PBEsol ΔSCF on r²SCAN+rVV10 geometries predicts that a Ru atom (bonded to 4 O) of intact adsorbed RuO4 on chlorinated rutile TiO2(110), with 2.6 terminal Cl and 2.6 bridging Cl per nm² (coverage 0.87 × 10¹⁴ cm⁻²) (remark: not checked against measurements; less sure, as electrons probably drifted into a level that the hole pulls down; less sure for a transition metal in a compound) has an EB(Ru 3d5/2) − EB(Ru 3d5/2 of Ru bonded to 4 O in gas-phase RuO₄) of -2.26 eV.
PBEsol ΔSCF on r²SCAN+rVV10 geometries gives a Ru atom (in a molecule with no bond to the surface; bonded to 10 C) of intact adsorbed RuCp2 on amorphous Al₂O₃ surface at a coverage of 7.2 OH per nm² (coverage 0.90 × 10¹⁴ cm⁻²) (remark: not checked against measurements; one small patch, and a learned potential made the glass; the surface is metastable, as it has a lower form; less sure for a transition metal in a compound) a core-level Ru 3d5/2 binding-energy shift (relative to Ru bonded to 10 C in gaseous RuCp2) of -0.58 eV.